crystal  system  theory  remark  isotropic ¹¹⁵In hyperfine coupling [MHz]  principal ¹¹⁵In hyperfine value (smallest in size) [MHz]  principal ¹¹⁵In hyperfine value (middle in size) [MHz]  principal ¹¹⁵In hyperfine value (largest in size) [MHz]
amorphous InGaZnO4 of low density (5.24 g/cm³)  In atom (neighbours O at 2.02, 2.16, 2.20 and 2.38 Å; nearest metal In at 3.11 Å; 2.03 Å from the defect) with the most spin in its sphere at an O vacancy (charge +1; the missing O was bonded to 3 In and 1 Zn; nearest metals In at 1.6 Å, In at 2.0 Å, In at 2.8 Å, Zn at 2.8 Å and Zn at 3.3 Å)  HSE06 on r2SCAN geometries  not checked against measurements; a learned potential made the glass; this method's Ga and In couplings were 30 to 70% too small in two measured radicals; the isotropic part lacks core polarization; this form is never the stable one in HSE06  2002  1930  1933  2142